Computed values

Calculations on a Xe atom (no bond to the surface) of reacted XeF2 (split into Xe (with no bond to the surface) and 2 × F (on Ge)) on (2×1)-reconstructed Ge(100) surface with each dimer atom capped by one H (coverage 0.78 per nm²) with r2SCAN on r2SCAN+rVV10 geometries (remark: other products may be lower) yield a ground-state Bader charge of Xe of 0.01 e, a final-state partial charge on Xe from Bader analysis, including the charge of the core hole of 0.95 e and an adsorbate Bader electron gain in the core-hole state (overstates charge transfer) of 0.07.
With r2SCAN on r2SCAN+rVV10 geometries, we obtain for a Xe atom (bonded to 2 F) of intact adsorbed XeF2 on clean anatase-TiO<sub>2</sub>(101) slab (coverage 0.86 per nm²) (remark: at best metastable, as a reacted form is lower) a ground-state Bader charge of Xe of 1.24 e.